Calculated properties

In$_{2}$MnPbTe$_{4}$ in #121 by LAK -> net spin moment 0.00 μ_B/atom
PbAs$_{2}$Se$_{2}$Te$_{2}$ in #166, using the PbAs$_{2}$S$_{2}$Te$_{2}$ cell parameters by rVV10 (remark: doubtful: the gap is so narrow that the bands may be crossed or inverted) -> theoretical min. direct gap 0.127 eV
InAlO$_{3}$ in #194 by PBE0 -> theoretical band gap 4.49 eV
W$_{2}$CrMoO$_{12}$ in #44, pressure: 4 GPa by PBEsol -> distance from molybdenum to the furthest atom in its first coordination sphere 1.876 Å, ΔV/V$_{0}$ -3.236 %
h-BN in P63/mmc, +1.8% shear strain between [1-100] and [11-20] by LDA -> electron effective mass m* 0.51 mₑ
Hf3ZrN4 in Cmmm, -0.75% biaxial strain in the (001) plane by PBE -> density of electronic states g(E) within roughly 0.2 eV on either side of the Fermi level 0.284 states/eV per atom
Fe$_{4}$Co$_{3}$Pt in #65, uniaxial strain ε = +1% along [010] by PBE -> density of electronic states g(E) within roughly 0.2 eV on either side of the Fermi level 0.993 states/eV per atom, spin polarization near the Fermi level -69.53 %, highest spin magnetic moment among all atomic sites 2.814 μ_B, strain energy E$_{s}$ 0.277 meV atom⁻¹, stress along the uniaxial loading direction (positive for tension) 0.587 GPa
Fe$_{4}$CoMnNi$_{2}$ in #123 by PBE -> mean atomic volume 11.6 Å3/atom